C6H12BNO6 (C2221)
functional: r2SCAN + SOC
magnitude of the valence-band spin splitting: 0.00 meV
magnitude of the conduction-band spin splitting: 0.00 meV

Na2Mo2O7 (P-1)
functional: r2SCAN + SOC
magnitude of the valence-band spin splitting: 0.00 meV
linear-in-k valence-band spin-splitting parameter: 0.00 eV Å
magnitude of the conduction-band spin splitting: 0.00 meV
coefficient α of the linear-in-k spin splitting in the conduction band: 0.00 eV Å

SrO2 (Pnma)
functional: r2SCAN + SOC
magnitude of the valence-band spin splitting: 0.00 meV
linear-in-k valence-band spin-splitting parameter: 0.00 eV Å
magnitude of the conduction-band spin splitting: 0.00 meV
coefficient α of the linear-in-k spin splitting in the conduction band: 0.00 eV Å

LaMg3P3 (R-3)
functional: r2SCAN + SOC
magnitude of the valence-band spin splitting: 0.00 meV
linear-in-k valence-band spin-splitting parameter: 0.00 eV Å
magnitude of the conduction-band spin splitting: 0.00 meV
coefficient α of the linear-in-k spin splitting in the conduction band: 0.00 eV Å

Sr3Os2O10 (C2/m)
functional: r2SCAN + SOC
magnitude of the valence-band spin splitting: 0.00 meV
linear-in-k valence-band spin-splitting parameter: 0.00 eV Å
magnitude of the conduction-band spin splitting: 0.00 meV
coefficient α of the linear-in-k spin splitting in the conduction band: 0.00 eV Å

Y3Ga5O12 garnet
functional: r2SCAN + SOC
magnitude of the valence-band spin splitting: 0.00 meV
linear-in-k valence-band spin-splitting parameter: 0.00 eV Å
magnitude of the conduction-band spin splitting: 0.00 meV
coefficient α of the linear-in-k spin splitting in the conduction band: 0.00 eV Å

Sr5P4 (Cmce)
functional: r2SCAN + SOC
magnitude of the valence-band spin splitting: 0.00 meV
linear-in-k valence-band spin-splitting parameter: 0.00 eV Å
magnitude of the conduction-band spin splitting: 0.00 meV
coefficient α of the linear-in-k spin splitting in the conduction band: 0.00 eV Å

NaNbSe2 (P63/mmc)
functional: r2SCAN + SOC
magnitude of the valence-band spin splitting: 0.00 meV
linear-in-k valence-band spin-splitting parameter: 0.00 eV Å
magnitude of the conduction-band spin splitting: 0.00 meV
coefficient α of the linear-in-k spin splitting in the conduction band: 0.00 eV Å

PbInSe2Br (P21/m)
functional: r2SCAN + SOC
magnitude of the valence-band spin splitting: 0.00 meV
linear-in-k valence-band spin-splitting parameter: 0.00 eV Å
magnitude of the conduction-band spin splitting: 0.00 meV
coefficient α of the linear-in-k spin splitting in the conduction band: 0.00 eV Å

AcNF (C2/m)
functional: r2SCAN + SOC
magnitude of the valence-band spin splitting: 0.00 meV
linear-in-k valence-band spin-splitting parameter: 0.00 eV Å
magnitude of the conduction-band spin splitting: 0.00 meV
coefficient α of the linear-in-k spin splitting in the conduction band: 0.00 eV Å

SrHf(AsO4)2 (C2/m)
functional: r2SCAN + SOC
magnitude of the valence-band spin splitting: 0.00 meV
linear-in-k valence-band spin-splitting parameter: 0.00 eV Å
magnitude of the conduction-band spin splitting: 0.00 meV
coefficient α of the linear-in-k spin splitting in the conduction band: 0.00 eV Å

BePH3 (C2)
functional: r2SCAN + SOC
magnitude of the valence-band spin splitting: 5 meV
magnitude of the conduction-band spin splitting: 0.00 meV

CeYAsO2 (I4mm)
functional: r2SCAN + SOC
magnitude of the valence-band spin splitting: 39 meV
linear-in-k valence-band spin-splitting parameter: 0.62 eV Å
magnitude of the conduction-band spin splitting: 82 meV

C2H12Cl4N6Zn (P-1)
functional: r2SCAN + SOC
magnitude of the valence-band spin splitting: 0.00 meV
linear-in-k valence-band spin-splitting parameter: 0.00 eV Å
magnitude of the conduction-band spin splitting: 0.00 meV
coefficient α of the linear-in-k spin splitting in the conduction band: 0.00 eV Å

Rb6MgO4 (P63mc)
functional: r2SCAN + SOC
magnitude of the valence-band spin splitting: 0.00 meV
magnitude of the conduction-band spin splitting: 0.00 meV

PbGe4O9 (C2)
functional: r2SCAN + SOC
magnitude of the valence-band spin splitting: 4 meV
magnitude of the conduction-band spin splitting: 120 meV

Ba2Ca2Sb2O (I4/mmm)
functional: r2SCAN + SOC
magnitude of the valence-band spin splitting: 0.00 meV
linear-in-k valence-band spin-splitting parameter: 0.00 eV Å
magnitude of the conduction-band spin splitting: 0.00 meV
coefficient α of the linear-in-k spin splitting in the conduction band: 0.00 eV Å

beta-InSe
functional: r2SCAN + SOC
magnitude of the valence-band spin splitting: 0.00 meV
linear-in-k valence-band spin-splitting parameter: 0.00 eV Å
magnitude of the conduction-band spin splitting: 0.00 meV
coefficient α of the linear-in-k spin splitting in the conduction band: 0.00 eV Å

Rb2CaCdSb2 (Ibam)
functional: r2SCAN + SOC
magnitude of the valence-band spin splitting: 0.00 meV
linear-in-k valence-band spin-splitting parameter: 0.00 eV Å
magnitude of the conduction-band spin splitting: 0.00 meV
coefficient α of the linear-in-k spin splitting in the conduction band: 0.00 eV Å

BaCuGaF6 (C2)
functional: r2SCAN + SOC
magnitude of the valence-band spin splitting: 0.00 meV
magnitude of the conduction-band spin splitting: 0.00 meV

CoGa(BO3)2 (R-3)
functional: r2SCAN + SOC
magnitude of the valence-band spin splitting: 0.00 meV
linear-in-k valence-band spin-splitting parameter: 0.00 eV Å
magnitude of the conduction-band spin splitting: 0.00 meV
coefficient α of the linear-in-k spin splitting in the conduction band: 0.00 eV Å

Cs2YbCl4 (I4/mmm)
functional: r2SCAN + SOC
magnitude of the valence-band spin splitting: 0.00 meV
linear-in-k valence-band spin-splitting parameter: 0.00 eV Å
magnitude of the conduction-band spin splitting: 0.00 meV
coefficient α of the linear-in-k spin splitting in the conduction band: 0.00 eV Å

C2HCl5 (P21/c)
functional: r2SCAN + SOC
magnitude of the valence-band spin splitting: 0.00 meV
linear-in-k valence-band spin-splitting parameter: 0.00 eV Å
magnitude of the conduction-band spin splitting: 0.00 meV
coefficient α of the linear-in-k spin splitting in the conduction band: 0.00 eV Å

KLiPbCl6 (P312)
functional: r2SCAN + SOC
magnitude of the valence-band spin splitting: 7 meV
magnitude of the conduction-band spin splitting: 0.00 meV